First-principles data

## diamond (C), substitutional Li (Li_C), charge -2, spin 1/2, about C3v symmetry, nucleus: C with 3 C at 1.47 to 1.50 Å and 1 Li at 1.70 Å, 2.8 Å from the atom with the most spin, mean of 3 alike
HSE06 hybrid DFT results
isotropic HFCC for ¹³C: 20.8 MHz
b(¹³C) (where A∥ = a + 2b): 9.34 MHz
N↑ − N↓ in the atom's Voronoi cell: 0.071 electrons
s-projected spin magnetization within the atom's PAW sphere: 0.004 electrons
p-orbital spin population in the atom's PAW sphere: 0.048 electrons

## In2O3 (Ia-3) with Zr on 1.56% of the In sites (4.8×10²⁰ cm⁻³), periodic array of neutral dopants, site beside 6 O, at the undoped r2SCAN lattice, site symmetry 2, no spin-orbit coupling
r2SCAN meta-GGA results
remark: not checked against measurements; another form is close in energy, and other methods may prefer it
ΔE_VBM (doped minus undoped, host cores aligned): -0.024 eV
band-unfolding weight of the VBM state: 96 %
Zr character at the top of the valence band: 0.0 %
doping-induced conduction band edge shift (aligned at the host cores): 0.023 eV
CBM spectral weight: 99 %
CBM weight on Zr: 0.3 %

## wurtzite AlN [P63mc, No. 186], substitutional Os impurity at the Al site (Os_Al), total magnetization (μB): 2 for q = -1, 3 for q = -2
r2SCAN meta-GGA results
remark: such energies were too low in their lab check
E_opt (vertical), electron photoionization to the conduction band from charge -2: 1.91 eV
vertical PL energy, valence band hole captured by the defect at q = -2: 2.99 eV

## superlattice of alternating (100) layers of anatase TiO2 and SnO2, 3 and 1 cation planes in turn, stress-free, space group Pmma, the ideal anatase cell's axes, single domain at 0 K and fixed strain
GGA-PBEsol results
remark: the same calculation in r2SCAN+rVV10 missed its lab check
avg. static dielectric constant κ: 51.8
out-of-plane ε_s: 63.3
total (electronic + ionic) dielectric constant along a: 63.3
static relative permittivity along the b axis: 69.9
static dielectric constant along c: 22.3